Li2BaAsP in No. 42 by DFT (r2SCAN) -> compression modulus 44 GPa
Mg5Rh4In in No. 123 by PET-OMat-S (machine-learned potential) -> compression modulus 84 GPa
AgZnGaSe3 in No. 1 by PET-OMAD-S (machine-learned potential) -> compression modulus 59 GPa
LaPt2Ge in No. 62 by DFT (PBEsol) -> compression modulus 133 GPa
Ge5Te6 in No. 12 by DFT (PBEsol) -> compression modulus 46 GPa
Ni3Fe4Cu in No. 65 by EAM (force field) -> compression modulus 133 GPa
CuAg3Cd2Sn2Se8 in No. 5 by PET-OMat-S (machine-learned potential) -> compression modulus 46 GPa
ZrNiCuAl in No. 187 by MACE-MPA-0 (machine-learned potential) -> compression modulus 138 GPa
ScCuSe2 in No. 10 by PET-OMAD-S (machine-learned potential) -> compression modulus 66 GPa
Ti4Mn3Ir in Pmmm by DFT (r2SCAN) (remark: doubtful) -> compression modulus 149 GPa
Rb2InGaAs2O in No. 8 by DFT (PBEsol) -> compression modulus 30 GPa
BaBePH in No. 156 by PET-MAD-S 1.6 (machine-learned potential) -> compression modulus 61 GPa